With r2SCAN+rVV10, we obtain for a NbIr3 (110)/SrMg2As2 (0001) stack a shortest distance across of 2.48 Å and an interface dipole of 1.51 eV.
Calculations on a MgGeAs2 (100)/ZnGeAs2 (100) stack, coincidence cell 2 with r2SCAN+rVV10 yield a shortest distance across of 2.40 Å.
With r2SCAN+rVV10, we obtain for a TaO2 (110)/Ag5SbS4 (110) stack a shortest distance across of 2.37 Å and an interface dipole of -0.96 eV.
Calculations on an Ag (100)/LuN (100) stack with r2SCAN+rVV10 yield a shortest distance across of 2.48 Å and an interface dipole of 1.47 eV.